With HSE, we obtain for CsClF₆ (space group #166) (uniaxially strained by +2% along [11-20]) a calculated bandgap energy of 4.64 eV.
With rev-vdW-DF2, we obtain for RuSi₂Al₆ (space group #189) (at the lattice parameters of RuGa₂Al₆) a calculated bandgap energy of 0.00 eV.
Calculations on Ag3SeO4F (space group P-43m) with HSE yield a calculated bandgap energy of 2.12 eV.
Calculations on CaAsO2Cl (space group P21/m) with DFT-LDA yield a calculated bandgap energy of 3.44 eV.
With GGA-PBEsol, we obtain for AgCd₂AlSe₄ (space group #82) (2 GPa) a calculated bandgap energy of 0.72 eV.
With r²SCAN+rVV10, we obtain for Si₃C (space group #160) (10 GPa) a calculated bandgap energy of 0.00 eV.
With r²SCAN+rVV10, we obtain for K₂Cd₂OSe₂ (space group #12) (+3% equibiaxial strain in (010)) a calculated bandgap energy of 1.62 eV.
With DD-r²SCANH, we obtain for NbVO₅ (space group #11) a calculated bandgap energy of 3.72 eV.
With r²SCAN+D4, we obtain for ordered In₀.₅Ga₀.₅S₀.₂₅Se₀.₇₅ (space group #6) (-2% equibiaxial strain in (001)) a calculated bandgap energy of 1.53 eV.
With revTPSS, we obtain for dreyerite (bismuth vanadate) a calculated bandgap energy of 2.66 eV.
With DFT-LDA, we obtain for Mg3Zn5S8 (space group P3m1) a calculated bandgap energy of 2.08 eV.
With DSH, we obtain for TeCl₃ (space group #8) (4 GPa) a calculated bandgap energy of 4.35 eV.